Calculated properties

H_i in a-InGaZnO$_{4}$, N = 168 atoms, sample 2
functional: HSE06 (relaxed in HSE06)
remark: a learned potential made the glass; not checked against measurements; the RPA puts such levels lower in energy
(+1/-1) transition level below the conduction band minimum (most stable site for each charge state, hydride only for charge -1): -0.76 eV
depth of the thermodynamic transition level ε(+1/-1) below the CBM, using the most stable site for each charge: -0.66 eV